DFT results

cristobalite-like GeSe2 [I-42d], Ge-site Cr (CrGe) / r2SCAN+rVV10 / shortest Cr–Se bond length, q = +1: 2.29 angstrom / Cr displacement from the ideal lattice site, charge state +1: 0.01 angstrom / shortest Cr–Se bond length, q = 0: 2.31 angstrom / Cr displacement from the ideal lattice site, charge state 0: 0.02 angstrom / shortest Cr–Se bond length, q = -1: 2.38 angstrom / Cr displacement from the ideal lattice site, charge state -1: 0.21 angstrom
Mo-site Cr in free-standing 2H-MoSe2 single layer / HSE (remark: such sites, shapes and spins missed their lab check) / nearest-neighbor Cr–Se distance in charge state -2: 2.46 angstrom / Cr Bader charge, charge state -2: 1.14 e
zinc blende ZnSe [F-43m], Zn-site Cr (CrZn) / HSE / shortest Cr–Se bond length, q = +1: 2.43 angstrom / Cr displacement from the ideal lattice site, charge state +1: 0.08 angstrom